Simulation summary

monoclinic Pt2Se8SnZr in Pm | r²SCAN+rVV10 | average volume per atom: 24.0 Å³ per atom
orthorhombic MoTe8Ti2V in Pmm2 | r²SCAN+rVV10 | average volume per atom: 26.9 Å³ per atom
tetragonal FePt3 in I4/mmm, +0.75% biaxial strain parallel to (001) | HSE06 hybrid DFT (remark: doubtful) | energy difference ΔE with respect to the unstrained lattice: 1.351 meV/atom | mean biaxial stress (tension positive): 2.010 GPa
TlSe-type GaInSe2, uniaxial [110] strain of +2.4% | AM05 | calculated energy gap: 0.00 eV
monoclinic As4MnRh3 in Pm | DFT-LDA (remark: doubtful: it includes the strain energy of another functional's geometry) | E_form: -0.39 eV atom⁻¹
rhombohedral Hf5N4 in R-3m | PET-MAD-S 1.6 (machine-learned potential) | average volume per atom: 12.9 Å³ per atom
tetragonal CoPt6Sn in P4/mmm, +1% biaxial strain parallel to (001) | DFT (PBEsol) (remark: doubtful) | magnetocrystalline anisotropy energy (MAE, easy axis positive): -0.030 meV/atom | MCA energy density (+ easy axis, − easy plane): -0.319 MJ/m³
trigonal HgSe3Te3Zn5 in P3m1 | DFT (PBEsol) | calculated energy gap: 0.25 eV